Calculated properties

We ran SevenNet-0 (machine-learned potential) on Zr5Ni2Pd [P-4m2] and found that its enthalpy of formation is -0.20 eV per atom.
When Ga2AlCo2 [P-3m1] is calculated with r2SCAN+rVV10, the enthalpy of formation is -0.24 eV per atom.